Simulation summary

crystal & system & method & remark & ¹⁷O quadrupole coupling C_Q (eQV_zz/h) [MHz] \\
\hline
low-density amorphous InGaZnO$_4$ (5.53 g/cm³) & O atom (bonded to 1 In, 1 Ga and 2 Zn; 3.87 Å from the defect) at interstitial H (charge -1; as H on metal; nearest metals Zn at 1.8 Å, In at 1.9 Å, Zn at 2.5 Å, Ga at 2.8 Å and In at 3.1 Å) & LAK on r²SCAN geometries & such values missed their lab check; a learned potential made the glass; usually not the lowest form at this charge & 2.49 \\